Simulation summary

Compound	Symmetry	Method	Result
(112)-oriented DyRu2CP surface	Cmcm	RPBE	E_ad of H using RPBE -0.66 eV; ΔE_ads(CH3) at the RPBE level 0.48 eV; RPBE-calculated ΔE_ads(H) − ΔE_ads(CH3) -1.14 eV
beryllium-doped GaP containing 25 mol% GaAs, with a dopant concentration of 10^17.25 cm⁻³, after growth in 10^−1 bar of hydrogen at 600 °C and anion share 0.4 followed by annealing at 475 °C	-	HSE (33% exact exchange) defect energies in mass action	log10 p (cm^-3) 17.22; supersaturation (μ − μ_sat) -0.420 eV